Computed values

PBEsol run on TmFe2Si2 (I4/mmm) finished: electronic DOS in a window of about ±0.2 eV centered on the Fermi energy = 2.715 states/eV per atom, spin polarization ratio near the Fermi energy = -81.78 %, largest on-site spin moment = 1.417 μB
HISS+SOC run on In3Pt2Y2 (C2/m, monoclinic), (100) surface, 9.5 Å thin film finished: electronic DOS in a window of about ±0.2 eV centered on the Fermi energy = 0.487 states/eV per atom
BEEF-vdW run on Pd2Zn2Zr (P4/mbm, tetragonal), (101) surface, 10.6 Å thin film finished: electronic DOS in a window of about ±0.2 eV centered on the Fermi energy = 0.644 states/eV per atom
WC run on CoV (Pm-3m, cubic) finished: electronic DOS in a window of about ±0.2 eV centered on the Fermi energy = 1.050 states/eV per atom, mean Fermi speed = 2.582 10⁵ m/s, spin polarization ratio near the Fermi energy = 71.16 %, largest on-site spin moment = 1.216 μB